First-principles data

Calculations on Sn2Cd3Se3Te2 (space group R3m) with r2SCAN yield a hole mass (harmonic mean over directions) of 0.504 m_e.
With TM, we obtain for MoS4Se2Ta2 (space group P-6m2, No. 187) (-3% (0001) biaxial strain) a density of states within about 0.2 eV of the Fermi level of 0.548 states/eV per atom.
With r2SCAN+D3(BJ), we obtain for As2Te5 (space group C2/m, No. 12) (+2% (100) biaxial strain) a volume of 32.1 Å³/atom.
Calculations on HfNi3 (space group Pmmn, No. 59) with AM05 yield a density of states within about 0.2 eV of the Fermi level of 0.448 states/eV per atom.